Simulation summary

DFT-r2SCAN run on hexagonal palladium sulfide (11-20) in P63/mmc, no. 194, thickness t = 10.8 Å finished: work function = 5.2 eV
DFT-PBEsol run on Zn3Al in R-3m, (11-20) surface, 8.4 Å film finished: work function = 4.3 eV
DFT-PBEsol run on orthorhombic intermetallic W2MoCo3 (110) in Pmm2, no. 25, thickness t = 4.3 Å finished: work function = 4.8 eV
MS-B86bl run on trigonal In3PAs2 (10-10) in P-3m1, no. 164, thickness t = 13.7 Å finished: work function = 4.4 eV
DFT-PBEsol run on rhombohedral intermetallic PtNi3 (10-10) in R-3m, no. 166, thickness t = 6.8 Å finished: work function = 5.1 eV
HISS+SOC run on intermetallic Hf2ZnIn, thin film exposing the (110) face, thickness ≈ 8 Å, Ga substituted for the outermost In finished: work function = 3.9 eV
DFT-r2SCAN run on B20 PtAl (001), thickness t = 9.7 Å finished: work function = 4.6 eV
r2SCAN+D3(BJ)+SOC run on rhombohedral LaYPS (11-20) in R3m, no. 160, thickness t = 6.1 Å finished: work function = 2.9 eV
DFT-r2SCAN run on hexagonal MgSc2N (magnesium scandium nitride) in P63/mmc, no. 194, (10-10) surface, thickness t = 11.1 Å finished: work function = 3.1 eV
DFT-HSE06 run on monoclinic WGeAs (100) in C2/m, no. 12, thickness t = 12.0 Å finished: work function = 4.9 eV
DFT-r2SCAN run on cubic TaOsSb (tantalum osmium antimonide) in F-43m, no. 216, (110) surface, thickness t = 10.9 Å finished: work function = 4.3 eV
DFT-r2SCAN run on Au8AgIn2 in Immm, (001) surface, 17.7 Å film finished: work function = 4.6 eV